1. CH₃F* on γ-TiAl(110) with Al termination: optB88-vdW//rev-vdW-DF2 (remark: the same calculation in rev-vdW-DF2 missed its lab check on binding energies) Gibbs free energy change on adsorption (harmonic) at 200 °C and 10 Pa 0.72 eV, Gibbs free energy change on adsorption (harmonic) at 300 °C and 10 Pa 0.92 eV, Gibbs free energy change on adsorption (harmonic) at 400 °C and 10 Pa 1.11 eV
2. conversion of HCl and Si(OH)₃(OSiF₃) to SiF₃Cl and Si(OH)₄ in an aqueous medium, un-ionized molecules at 1 M in pure water, without explicit solvation: PBE0-D3(BJ)/SMD//B3LYP-D4 (remark: checked against only a few measurements) G(products) − G(reactants) at 25 °C 27.8 kJ mol⁻¹
3. clean ruthenium (0001) surface, reaction HfCl4 → HfCl3* + Cl* at a full inhibitor layer of butylphosphonic acid (bound by BuPO3H2 → PC4H10O3* + ½ H2; 5.7 per nm²), less one molecule per cell,, A = 1.57 nm², P = 10 Pa: transition-state theory on r²SCAN+rVV10 (remark: not checked against measurements; from a constrained structure, not a true saddle; the inhibitors move aside, over an unknown barrier; the reference layer relaxed to a lower form; the top may be a constrained point on the way into the layer; with estimated vibrations) activation energy for reaction out of the adsorbed state from the Arrhenius equation at 250 °C 1.31 eV, log10 of the prefactor of the reaction from the adsorbed state in s⁻¹ at 250 °C 13.0, log10 k_fwd (k_fwd in s⁻¹, adsorbed reactant) at 250 °C 0.4, log10 of the reverse rate constant in s⁻¹ at 250 °C -7.3, log10 of the reaction probability at 250 °C -13.9
4. single Ag adatom on one-layer MoS₂: r²SCAN+rVV10 (remark: this method missed its lab check on metal adatoms) adatom adsorption energy E_ads (gas-phase atom as zero, negative if bound) -0.865 eV